Simulation summary

Formula; Symmetry; Method; Mean electron effective mass [electron masses]
tetragonal FrAgO; I4/mmm; r2SCAN+rVV10; 0.44
matlockite-type strontium chloride fluoride; -; DFT-r2SCAN; 0.56
monoclinic CdInF3; C2/m; r2SCAN+rVV10; 0.57
monoclinic C10H3Cl6NO; P21; r2SCAN+rVV10; 6.20
orthorhombic CZGeS; -; DFT-r2SCAN; 0.22
monoclinic Pb2NpTeO8; P21/c; DFT-r2SCAN; 6.80
Na3Pm2AcS6; C2/m; r2SCAN+rVV10; 0.56
LaZnInSe3; P21/m; r2SCAN+rVV10; 0.56